First-principles data

- GaSeCl [#186]: HSE06+D3 total magnetic moment per atom 0.00 μB/atom
- LiBiI [#166]: r2SCAN+rVV10 crystal density 5.56 g/cm^3, ΔE vs. competing phases 70 meV atom⁻¹, cohesive energy of the solid 2.70 eV/atom
- NaW2O6 [I4/mmm]: GGA-PBEsol total magnetic moment per atom 0.00 μB/atom
- NiAsP [#9]: r²SCAN crystal density 5.63 g/cm^3, cohesive energy of the solid 3.91 eV/atom
- Cs3NbSe2S2 [#42]: r2SCAN+rVV10 E_form -1.42 eV/atom
- GeSiHI [#156]: r²SCAN E_form -0.03 eV/atom
- PdSbSe [#198]: r²SCAN lowest intraband plasma frequency over all polarization directions 2.93 eV, largest principal plasma frequency 2.93 eV, vF (rms) 3.89 10⁵ m/s, ρ × λ 25.8 10⁻¹⁶ Ω m², ρ × λ (best axis) 25.8 10⁻¹⁶ Ω m², ρλ along the worst axis 25.8 10⁻¹⁶ Ω m²
- Na2Li4Br3Cl3 [#1]: r²SCAN E_form -1.90 eV/atom